Computed values

## Sn3Ge5Se2Te6 [Cm], Sb atom occupying a Te lattice site (site 1 of 6), substituted fraction x = 1/18
PBEsol results
substitution energy E_sub: 0.70 eV

## Ba3Ta4O12 [Im-3m], Bi substituting for Ta, 1 in 8
MACE-MPA-0 (machine-learned potential) results
substitution energy E_sub: 4.05 eV

## D022 NbAl3, Ta atom occupying an Al lattice site (site 2 of 2), substituted fraction x = 1/27
r2SCAN results
substitution energy E_sub: 2.05 eV

## TiAl2 [Cmmm], Zr substituting for Ti, 1 in 12
PBEsol results
substitution energy E_sub: -0.12 eV

## In4Al3Sb7 [Cm], Bi atom occupying a Sb lattice site (site 5 of 7), substituted fraction x = 1/21
PET-OMAD-S (machine-learned potential) results
substitution energy E_sub: 0.33 eV

## Pd3Tl2Se2 [R-3m], S atom occupying a Se lattice site, substituted fraction x = 1/8
HSE06 results
substitution energy E_sub: 0.02 eV

## wurtzite CdTe [P63mc], Mn atom occupying a Cd lattice site, substituted fraction x = 1/18
r²SCAN+rVV10 results
remark: doubtful: it includes the strain energy of another functional's geometry
substitution energy E_sub: -0.09 eV

## Cu2SiTe4 [P-42m], Ag atom occupying a Cu lattice site, substituted fraction x = 1/8
r²SCAN+SOC results
remark: doubtful: it includes the strain energy of another functional's geometry
substitution energy E_sub: 0.21 eV

## Y2Ni4AlSi3 [C222], Ge atom occupying a Si lattice site (4-fold site), substituted fraction x = 1/9
PET-MAD-S 1.6 (machine-learned potential) results
substitution energy E_sub: 0.31 eV

## MgSn7O8 [I4mm], Al atom occupying a Sn lattice site (site 4 of 7), substituted fraction x = 1/14
HSE06+D3(BJ) results
remark: doubtful
substitution energy E_sub: -1.18 eV

## SrPdF6 [R-3], S atom occupying a F lattice site, substituted fraction x = 1/24
HSE06 results
remark: doubtful: it includes the strain energy of another functional's geometry
substitution energy E_sub: 3.74 eV

## Cu3Au-type NbIr3, Sb atom occupying an Ir lattice site, substituted fraction x = 1/24
HSE06 results
substitution energy E_sub: 1.95 eV

## V2W3C2N3 [P3m1], S atom occupying a N lattice site (next to 6 W), substituted fraction x = 1/12
r2SCAN results
substitution energy E_sub: 3.20 eV

## Fe2AlB2 [P4/mbm], Cd atom occupying an Al lattice site, substituted fraction x = 1/6
mBEEF results
remark: doubtful: it includes the strain energy of another functional's geometry
substitution energy E_sub: 3.46 eV

## Ti2MoNi9 [P4/mmm], Fe atom occupying a Ni lattice site (site 3 of 4), substituted fraction x = 1/36
PET-OMat-S (machine-learned potential) results
substitution energy E_sub: 0.08 eV

## Sc4Ge2O [I4/mmm], Sb atom occupying a Ge lattice site, substituted fraction x = 1/10
r2SCAN results
substitution energy E_sub: -0.21 eV

## Hf5Si3 [P63/mcm], Ru atom occupying a Si lattice site, substituted fraction x = 1/12
r²SCAN+SOC results
remark: doubtful: it includes the strain energy of another functional's geometry
substitution energy E_sub: 1.57 eV

## TiRh3 [Pm-3m], Pd atom occupying a Rh lattice site, substituted fraction x = 1/24
mBEEF results
remark: doubtful: it includes the strain energy of another functional's geometry
substitution energy E_sub: 0.02 eV

## TaFe4Rh [F-43m], Ru atom occupying a Fe lattice site, substituted fraction x = 1/16
PET-OMat-S (machine-learned potential) results
substitution energy E_sub: 0.42 eV

## ZrTi3V8 [P3m1], Cr atom occupying a vanadium lattice site (site 1 of 4), substituted fraction x = 1/24
PBEsol results
substitution energy E_sub: -0.30 eV

## Ga5AlP4Sb2 [Pmm2], Se atom occupying a Sb lattice site, substituted fraction x = 1/8
r2SCAN results
substitution energy E_sub: -0.12 eV

## Ni7GaAs2 [I4/mmm], P atom occupying an As lattice site, substituted fraction x = 1/10
HSE06 results
substitution energy E_sub: -0.83 eV

## delta-Pd2Al3, Tl atom occupying an Al lattice site (11-fold site), substituted fraction x = 1/27
optB86b-vdW results
remark: doubtful: it includes the strain energy of another functional's geometry
substitution energy E_sub: 1.63 eV

## rock-salt InTe, Hf atom occupying an In lattice site, substituted fraction x = 1/16
PET-OMat-S (machine-learned potential) results
substitution energy E_sub: -0.84 eV